compound	case	method	remark	effective coordination number in cation layer 2 (counted from the surface, mean of both faces)	effective coordination number in cation layer 3 (counted from the surface, mean of both faces)
freestanding Hf0.5Zr0.5O2 membrane with (112) faces and 8 cation layers, derived from the tetragonal P42/nmc polymorph	indexed on a 3.6 × 3.6 × 5.2 Å cell, Hf and Zr in alternate planes, with 3 HF taken up on each face per 37 Å² cell	r2SCAN+rVV10	not checked against measurements; it may have no barrier to the lower form; only metastable	6.7	7.2